r2SCAN+rVV10//rev-vdW-DF2 predicts that the reaction Rh(acac)(CO)2* → Rh(CH3C(O)CHC(CH2)O)(CO)2* + H* on Rh(111) precovered with 11.4 Al per nm² (1.57 nm² cell, acac: acetylacetonate) (remark: the same calculation in rev-vdW-DF2 missed its lab check on clean surfaces' barriers; the surface itself rearranges; a bond is so stretched that an adsorbate may be little more than its pieces; it may split as it lands; the layer has a lower arrangement that the search missed; the search may have missed a lower arrangement of the layer; the slab's lower magnetic state isn't used; further bonds break past the saddle) has a forward activation barrier from the adsorbed reactant of 1.34 eV.